Simulation summary

Formula	Symmetry	Theory	Result
Cl2F2In2Zn	#12	r2SCAN+rVV10 shifted to the HSE06 gap	refractive index n for 589 nm light polarised at 23° to the c axis 2.17; refractive index for 589 nm light polarised at an angle of 10° to the a-axis 2.36; n (E ∥ b, λ = 589 nm) 2.73
C14H15N3O3	#2	r2SCAN+rVV10 shifted to the HSE06 gap	index of refraction at 589 nm along a principal axis tilted 40° from b 1.54; refractive index n for 589 nm light polarised at 36° to the c axis 1.95; refractive index for 589 nm light polarised at an angle of 35° to the a-axis 2.28
I3NbSe	#15	r2SCAN+rVV10 shifted to the HSE06 gap	n (E ∥ b, λ = 589 nm) 2.92; index of refraction along c at a wavelength of 589 nm 3.47; index of refraction for 589 nm light polarized perpendicular to the bc-plane 3.94
Co3F11Li4O	#1	r2SCAN+U shifted to the HSE06 gap	refractive index n for 589 nm light polarised at 16° to the c axis 1.64; index of refraction at 589 nm along a principal axis tilted 26° from b 1.78; refractive index for 589 nm light polarised at an angle of 45° to the a-axis 1.79
RbTbSnBr6	P312	r2SCAN+rVV10 shifted to the HSE06 gap	refractive index for 589 nm light polarised normal to the c axis 2.00; index of refraction along c at a wavelength of 589 nm 1.93
Na4O12Si3Sn2	#167	r2SCAN shifted to the HSE06 gap	refractive index for 589 nm light polarised normal to the c axis 1.64; index of refraction along c at a wavelength of 589 nm 1.63
Y4Ti3SnO14	R-3m	r2SCAN shifted to the HSE06 gap	refractive index for 589 nm light polarised normal to the c axis 2.17; index of refraction along c at a wavelength of 589 nm 2.12
Br5ClNbRb2	#107	r2SCAN+rVV10 shifted to the HSE06 gap	refractive index for 589 nm light polarised normal to the c axis 2.01; index of refraction along c at a wavelength of 589 nm 2.07
C6H8N10O10	#2	r2SCAN+rVV10 shifted to the HSE06 gap	refractive index n for 589 nm light polarised at 50° to the c axis 1.61; index of refraction at 589 nm along a principal axis tilted 23° from b 2.04; refractive index for 589 nm light polarised at an angle of 46° to the a-axis 2.14
KBCl4	P21/m	r2SCAN+rVV10 shifted to the HSE06 gap	n (E ∥ b, λ = 589 nm) 1.62; refractive index n for 589 nm light polarised at 35° to the c axis 1.62; refractive index for 589 nm light polarised at an angle of 43° to the a-axis 1.64
Br10La6Ru	#2	r2SCAN+rVV10 shifted to the HSE06 gap	refractive index for 589 nm light polarised at an angle of 33° to the a-axis 1.94; refractive index n for 589 nm light polarised at 34° to the c axis 2.27; index of refraction at 589 nm along a principal axis tilted 18° from b 2.61
F2OTe	#4	r2SCAN shifted to the HSE06 gap	refractive index n for 589 nm light polarised at 25° to the c axis 1.81; refractive index for 589 nm light polarised at an angle of 17° to the a-axis 1.82; n (E ∥ b, λ = 589 nm) 1.83
F11Pd2Y	#140	r2SCAN shifted to the HSE06 gap	refractive index for 589 nm light polarised normal to the c axis 1.89; index of refraction along c at a wavelength of 589 nm 1.77
F5ORb3Ru	#107	r2SCAN shifted to the HSE06 gap	refractive index for 589 nm light polarised normal to the c axis 1.52; index of refraction along c at a wavelength of 589 nm 1.67
C18H20O8P2Pb	#5	r2SCAN+rVV10 shifted to the HSE06 gap	n (E ∥ b, λ = 589 nm) 1.72; refractive index n for 589 nm light polarised at 21° to the c axis 1.78; refractive index for 589 nm light polarised at an angle of 31° to the a-axis 1.85
niobium oxide tribromide (NbOBr3)	#113	r2SCAN+rVV10 shifted to the HSE06 gap	refractive index for 589 nm light polarised normal to the c axis 2.54; index of refraction along c at a wavelength of 589 nm 2.26